Simulation summary

crystal  symmetry  theory  result
Cs2Th2S5  Cmce  r2SCAN+rVV10  electrons per atom (filled shells, Cs 5p) 6.0; band centre from the valence band top (filled shells, Cs 5p) -8.01 eV; electrons per atom (filled shells, Th 6d) 2.2; electrons per atom (filled shells, Th 5f) 0.6; band centre from the valence band top (filled shells, Th 5f) -1.50 eV; electrons per atom (filled shells, S 3p) 4.7
Nd2Fe15Co2  R-3m  r²SCAN  electrons per atom (filled shells, Nd 5d) 2.6; band centre from the Fermi level (filled shells, Nd 5d) -2.35 eV; electrons per atom (filled shells, Fe 3d) 6.7; band centre from the Fermi level (filled shells, Fe 3d) -2.58 eV; electrons per atom (filled shells, Co 3d) 7.7; band centre from the Fermi level (filled shells, Co 3d) -2.69 eV